DFT results

amorphous-phase InGaZnO4, O atom (bonded to 1 In and 2 Ga; 3.41 Å from the defect) at an O vacancy (charge +2; the missing O was bonded to 2 Ga and 1 Zn; nearest metals Ga at 2.3 Å, Zn at 2.6 Å, Ga at 3.0 Å, Ga at 3.4 Å and Zn at 3.4 Å) by HSE06 on r2SCAN geometries (remark: such values missed their lab check; a learned potential made the glass) → oxygen-17 quadrupolar coupling C_Q 3.96 MHz
gaseous AlH(OH)2⁺, doublet, cation of: hydridodihydroxoaluminium by ωB97X-D3(BJ) (remark: a structure keeps a stray imaginary mode) → Al partial atomic charge (Hirshfeld) 0.99 e, Hirshfeld partial charge on the terminal hydrogen bound to the central aluminum 0.10 e, minimum Hirshfeld charge of any OH ligand -0.11 e, most positive Hirshfeld (stockholder) charge on a coordinated OH group 0.03 e, Hirshfeld spin population ρ_spin(Al) 0.17, Hirshfeld spin population on the terminal H atom bonded to the central Al 0.42
Cl-covered Ge(111), reaction SiH2(g) + Cl* → SiH2Cl* (insertion in a surface bond) at a surface Ge atom, 1.25 nm² cell by r2SCAN+rVV10 (remark: a structure isn't fully relaxed) → zero-point vibrational energy (ZPVE) correction to the adsorption energy of the reactant before it reacts 0.09 eV
fluorinated (-111) surface of monoclinic HfO2 with 18.3 F atoms per nm², surface Hf atom (bonded to 4 F and 4 O; 2.2 Å below the adsorbate-free surface's top heavy atom) beside intact adsorbed HCOOH, coverage 0.76 per nm² by PBEsol ΔSCF on r2SCAN+rVV10 geometries (remark: its lab check passed, but had no case like this; the surface is metastable, as it has a lower form; its calibration, in a metal, may not carry over; a bond of the surface opens; less sure for a transition metal in a compound) → Hf 4f7/2 XPS binding energy referred to the vacuum level of the surface before adsorption and calibrated to a single measured peak 24.20 eV
Si(100)-(2×1), with one H on each dimer atom, band of the Si-H stretch of SiH bonded to three Si (3 modes per cell) at the reacting site after the step Si-H* + SiCl4 → Si-SiCl3* + HCl, 1.2 nm² cell by r2SCAN+rVV10 (remark: the product may have lower forms) → mean bond distance of the stretching bonds 1.488 angstrom, bond-parallel Cartesian force constant k∥ between the two bonded atoms 16.4 eV/Å²
gas-phase bond fission of IrO2F yielding IrOF + O by PBE0-D3(BJ)//ωB97X-D3(BJ) (remark: not checked against measurements) → bond dissociation energy at 0 K 4.28 eV
gas-phase dissociative ionization e⁻ + GeF4(NHMe2) → GeF4⁺ + HNMe2 + 2 e⁻ by ωB97M-V//ωB97X-D3(BJ) (remark: not checked against measurements) → thermochemical reaction threshold ΔE(0 K) 15.68 eV
reaction SiH2N(C(CH3)(NCH(CH3)2))(CH(CH3)2)* → iPr-amd* + SiH2* on Ni/Si-terminated NiSi(010) (axes b < a < c), iPr-amd: N,N'-diisopropylacetamidinate by optB88-vdW//rev-vdW-DF2 (remark: the same calculation in rev-vdW-DF2 missed its lab check) → activation energy (Ea) relative to the adsorbed reactant state 0.84 eV
neutral loss of OH on electron ionization of gaseous GaF2(OH) (products: GaF2⁺ + OH + 2 e⁻) by PBE0-D3(BJ)//ωB97X-D3(BJ) (remark: not checked against measurements) → thermochemical reaction threshold ΔE(0 K) 13.36 eV
C6H6 adsorbed on Mo(110) with an O precoverage of 11.4 nm⁻², 1.75 nm² cell by rev-vdW-DF2 (remark: the layer has a lower arrangement that the search missed) → shortest C–Mo bond length between adsorbate and surface 2.29 angstrom, r_max(C–C), adsorbate-internal bonds 1.47 angstrom
SiHF2(ads) → SiHF(ads) + F(ads) on hexagonal MoSi2(10-11) (Si termination) by harmonic transition-state theory on RPBE//rev-vdW-DF2 → log10 of the site-normalized backward rate constant in s⁻¹ at unit coverages, 300 °C 10.1
cleavage of the Si–Si bond in the Si cluster model SiH2(SiH3)-SiH3 by aqueous H2F3⁻, 3 further explicit waters, etchant at 1 mol/L, associative path by ωB97M-V/SMD//B3LYP-D4 (remark: this method missed its lab check) → reactant complex (RC) electronic energy relative to infinitely separated reactants -20.8 kJ/mol, electronic energy change from the isolated reactants to the first TS (silicon–fluorine bond formation and 2 hydrogen transfers) 11.8 kJ/mol, electronic energy of the intermediate adduct with respect to the isolated reactants 5.2 kJ/mol, electronic energy of the second transition state relative to the separated reactants (Si-Si breaks and 2 H transfers) 54.7 kJ/mol, ΔE_elec of the product complex vs. separated reactants -118.0 kJ/mol
the gas-phase dissociative ionization e⁻ + ZrHF3 → ZrHF2⁺ + F + 2 e⁻ by B2GP-PLYP-D3(BJ)//ωB97X-D3(BJ) (remark: not checked against measurements) → thermochemical reaction threshold ΔE(0 K) 14.56 eV
OH-terminated amorphous Al2O3 (7.2 OH nm⁻²), MoO2Cl2 adsorbed on a full inhibitor layer of trichloro(propyl)silane (bound by Si(nPr)Cl3 + H* → SiC3H7Cl2* + HCl; 2.7 per nm²), 1.11 nm² cell by transition-state theory on HSE06-D3(BJ)//r2SCAN+rVV10 (remark: not checked against measurements; one patch of a glass that a learned potential made; the slab has a lower form; with estimated vibrations) → Ea(molecular desorption, 400 °C) in the Arrhenius rate law 0.75 eV, log10 of the first-order rate constant for molecular desorption in s⁻¹ at 250 °C 9.2, log10 of the first-order rate constant for molecular desorption in s⁻¹ at 400 °C 10.8, log10 of the first-order rate constant for molecular desorption in s⁻¹ at 550 °C 11.8
OH-terminated amorphous SiO2 (4.1 OH nm⁻²), reaction O-H* + AlMe2(OiPr) → O-AlMe(OiPr)* + CH4 (AlMe2(OiPr) = isopropoxodimethylaluminium), 1.45 nm² cell, gas at 10 Pa by transition-state theory on ωB97M-V//r2SCAN+rVV10 (remark: r2SCAN+rVV10 missed its lab check on sticking probabilities; one patch of a glass that a learned potential made; the adsorbed and transition states count from slightly different forms of the surface; the slab has a lower form; with estimated vibrations) → lg(k/s⁻¹) for the reaction starting from the adsorbed state, 250 °C 4.9
Mo substituting for Al at the Σ3 (111)[1-10] symmetric tilt grain boundary in CsCl-type RuAl, one solute atom per 0.62 nm² by RPBE (remark: not checked against measurements) → segregation energy at the most stable site, relative to a substitutional site in bulk RuAl (negative = favorable segregation) 0.44 eV